Computed values

Compound, System, Theory, Remark, q for E_VBM ≤ E_F ≤ E_CBM in a-InGaZnO4 [e]
"Sn replacing Ga, plus added F, near the interface of an amorphous Al2O3 layer on amorphous InGaZnO4", "6.9 Å deep in a-InGaZnO4, measured from interface 1", HISS, one site in one model; shallow levels aren't counted; includes a wider rearrangement of the stack, 0.00
O vacancy with added H near the amorphous SiO2/amorphous InGaZnO4 interface, "1.3 Å deep in a-InGaZnO4, measured from interface 1", DFT-r2SCAN, one site in one model; shallow levels aren't counted; the passivant doesn't stay bonded at the defect; includes a wider rearrangement of the stack, 3
oxygen vacancy (V_O) close to the interface between amorphous HfO2 and amorphous InGaZnO4, "mixed Ga/In coordination (1 Ga, 3 In), 4.1 Å inside a-InGaZnO4 from interface 2", DFT-r2SCAN, one site in one model; shallow levels aren't counted; the defect moves or rebonds away from this site; a nearby site is lower; a lower state of another sort isn't counted; a lower structure may be missing, 2